Within ωB97X-D3(BJ), the gas-phase ligand exchange MoO2(acac)2 + SiH3N(CH3)2 → MoO2(N(CH3)2)(acac) + SiH3OC(CH3)(CHC(CH3)(O)) (acac: acetylacetonate) is found to have a ΔS_rxn at 298 K and 1 bar of 13.5 J/(mol K) and a ΔZPE of reaction of 1.7 kJ/mol.
the reaction of TiH3I with H2 to form TiH4 and HI in the gas phase was studied in ωB97X-D3(BJ), where its ΔS_rxn at 298 K and 1 bar equals 7.6 J/(mol K) and its ΔZPE of reaction equals -0.8 kJ/mol.
Within ωB97X-D3(BJ), the gas-phase protolysis of the aluminum complex Al(CH3CH(CH3)O)(CH3)(NH2) by NH3 to give Al(CH3CH(CH3)O)(NH2)2 + CH4 is found to have a ΔS_rxn at 298 K and 1 bar of -11.3 J/(mol K) and a ΔZPE of reaction of 0.3 kJ/mol.
Within ωB97X-D3(BJ), the reaction of Ru(OH)2Cl2 with H2O to form Ru(OH)3Cl and HCl in the gas phase is found to have a ΔS_rxn at 298 K and 1 bar of -21.7 J/(mol K) and a ΔZPE of reaction of -2.9 kJ/mol.